Simulation summary

tetragonal NbP (I41md), (110) surface plane, t_film = 5.8 Å by LDA → surface energy 2.6 J m⁻²
TaW (Cmmm), (100) surface, 9.6 Å film by PBE (remark: doubtful: it includes the strain energy of another functional's geometry) → surface energy 3.5 J m⁻²